Computed values

| crystal | system | theory | remark | IR intensity per cell from the dynamic dipole normal to the surface [km/mol] |
|---|---|---|---|---|
| α-cristobalite SiO2(101) with a single-silanol density of 4.9 nm⁻² | band of the antisymmetric Si-Cl stretch of Cl bonded to Si (mixed with the skeletal bend at Si bonded to C, two Cl and O; one mode per cell) at the reacting site after the step O-H* + Si(nPr)Cl3 → O-Si(nPr)Cl2* + HCl, A_cell = 1.6 nm² | r²SCAN+rVV10 | not checked against measurements; the product may have lower forms | 5.3 |
| clean Si(001)-2×1 | band of the Si-Si stretch of SiH3 bonded to Si (one mode per cell) at the reacting site after the step Si2H6(g) → Si2H5* + H* (at the two atoms of one dimer (bare Si and bare C)), 2.4 nm² cell | r²SCAN+rVV10 | not checked against measurements; the product may have lower forms | 2.6 |